Computed values

| crystal | symmetry | functional | result |
|---|---|---|---|
| Li₂SnMoO₆ | R3 | GGA-PBEsol | E_form -1.9 eV/atom |
| CuAu-ordered InGaP₂ | P4̄m2 | TPSS | cell volume per atom 23 Å³/atom |